NaSbTe2 (R-3m); DFT-PBEsol; formation energy -0.44 eV/atom
Ca4Pt2FeNiN2 (I4/mmm), -0.8% biaxial strain in the (001) plane; DFT-r2SCAN; net magnetic moment 0.23 μB/atom
ScRhCuZn (F-43m); PET-OMAD-S (machine-learned potential); volume 14.4 Å³/atom
NaAuZn2Sn (I4mm); HISS; lowest optical phonon at the zone centre (negative if imaginary) 72.27 cm⁻¹
magnesia (MgO) (P4_2/mnm), -1% [110] uniaxial strain; PET-OMAD-S (machine-learned potential); mean lattice thermal conductivity at 300 K 64.26 W/(m K); lattice thermal conductivity across the c axis at 300 K 57.52 W/(m K); lattice thermal conductivity along the c axis at 300 K 77.73 W/(m K); mean lattice thermal conductivity at 300 K with a single isotope of each element 69.28 W/(m K); vs measured: unstrained MgO (Fm-3m): thermal conductivity = 37.7 W/(m K) (298 K); unstrained MgO (cubic, Fm-3m): thermal conductivity = 36 W/(m K)
PtAuCuZn (Pmmm); rMS-RPBEl; volume 14.2 Å³/atom
ordered CsAcSe0.5S1.5 (Pm), -0.8% [100] uniaxial strain; DFT-r2SCAN; longest distance from Ac to its first shell of neighbours 3.132 Å; mean transverse strain 0.221 %
ordered Ba0.5Sr0.5C2 (P-1); r2SCAN+D3(BJ)-ATM; mean electronic relative permittivity 3.372; long-wavelength refractive index (mean over directions) 1.836
rocksalt yttrium mononitride, (001) biaxial strain, ε = +1%; vdW-DF; lowest optical phonon at the zone centre (negative if imaginary) 160.0 cm⁻¹
Zn7Se3Te4 (R3m); DFT-PBEsol; lowest optical phonon at the zone centre (negative if imaginary) 24.72 cm⁻¹
ordered MgSi0.5Ge0.5O3 (C2/m); rigid-ion Morse (force field); volume 9.0 Å³/atom
La2YGa (P4/mmm); PET-OMAD-S (machine-learned potential); shear modulus (Hill average) 24.90 GPa; Young's modulus (Hill average) 63.40 GPa; elastic constant C11 78.68 GPa; elastic constant C12 25.40 GPa; elastic constant C13 32.73 GPa; elastic constant C33 81.14 GPa
WRu3Al2 (P4/mmm); vdW-DF3-opt1; density of states within about 0.2 eV of the Fermi level 0.544 states/eV per atom
monoclinic gallium(III) oxide, (010) biaxial strain, ε = -1.5%; DFT-PBEsol (remark: without LO-TO splitting); highest zone-center phonon frequency 756 cm-1; vs measured: unstrained Ga2O3 (β, C2/m): highest zone-centre phonon = 772 cm⁻¹ (298 K, Ag(10), highest Raman-active mode)
Cs4HgP2 (R-3m); DFT-PBEsol; lowest optical phonon at the zone centre (negative if imaginary) 31.74 cm⁻¹
Ga4Al2P3As3 (P-4m2), +3% [100] uniaxial strain; PET-OMat-S (machine-learned potential); volume 22.6 Å³/atom